formula	system	theory	remark	bond dissociation energy at 0 K [eV]
gas-phase dissociation PhNHMe → Ph + NHMe	parent molecule: N-methylaniline	B2GP-PLYP-D3(BJ)//ωB97X-D3(BJ)	not checked against measurements	4.27
bond scission in a free W(CO)$_{2}$(N$_{2}$) molecule to form W(CO)$_{2}$ and N$_{2}$	-	B2GP-PLYP-D3(BJ)//ωB97X-D3(BJ)	not checked against measurements	1.60
the gas-phase dissociation AlMe(OSiH3) → AlMe + SiH3O	-	B2GP-PLYP-D3(BJ)//ωB97X-D3(BJ)	not checked against measurements	4.37
bond scission in a free MoCl$_{5}$(NCO) molecule to form MoCl$_{5}$ and NCO	-	B2GP-PLYP-D3(BJ)//ωB97X-D3(BJ)	not checked against measurements	2.12
gas-phase dissociation Htriaz → triaz + H	parent molecule: 1,3-diisopropyltriazene, triaz: the neutral radical of the 1,3-diisopropyltriazenido ligand	PBE0-D3(BJ)//ωB97X-D3(BJ)	not checked against measurements	3.70
gas-phase dissociation SiMe2I2 → SiMe2I + I	-	PBE0-D3(BJ)//ωB97X-D3(BJ)	not checked against measurements	3.26
gas-phase dissociation Si(OMe)3 → Si(OMe)2 + OCH3	-	ωB97M-V//ωB97X-D3(BJ)	not checked against measurements	2.60
splitting of a free CCl$_{3}$O molecule into neutral CCl$_{3}$ and O fragments	parent molecule: trichloromethoxy radical	PBE0-D3(BJ)//ωB97X-D3(BJ)	not checked against measurements	3.62
gas-phase dissociation Ir(acac)(C4H6) → Ir(C4H6) + acac	acac: acetylacetonato, ligand: butadiene	ωB97M-V//ωB97X-D3(BJ)	not checked against measurements	5.19
gas-phase dissociation dmbd → CH3CCH2 + CH3CCH2	parent molecule: 2,3-dimethyl-1,3-butadiene	PBE0-D3(BJ)//ωB97X-D3(BJ)	not checked against measurements	4.47
gas-phase dissociation EtCOOH → C2H5 + HOCO	parent molecule: propionic acid	ωB97M-V//ωB97X-D3(BJ)	not checked against measurements	4.04
splitting of a free CoBr$_{2}$ molecule into neutral CoBr and Br fragments	-	PBE0-D3(BJ)//ωB97X-D3(BJ)	not checked against measurements	3.64
bond scission in a free CrO$_{2}$(NH$_{2}$)$_{2}$ molecule to form CrO$_{2}$(NH$_{2}$) and NH$_{2}$	-	CCSD(T)//ωB97X-D3(BJ)	not checked against measurements; some of this molecule's thresholds have a large triples correction; a structure keeps a stray imaginary mode; spin-contaminated	3.00
gas-phase dissociation MoCp2H2 → MoCp2H + H	-	B2GP-PLYP-D3(BJ)//ωB97X-D3(BJ)	not checked against measurements	2.88
the gas-phase dissociation Ru(C6H6)(cod) → Ru(C6H6) + cod	cod: 1,5-cyclooctadiene	PBE0-D3(BJ)//ωB97X-D3(BJ)	not checked against measurements	3.62
splitting of a free MgH(NH$_{2}$) molecule into neutral Mg(NH$_{2}$) and H fragments	-	PBE0-D3(BJ)//ωB97X-D3(BJ)	not checked against measurements	2.80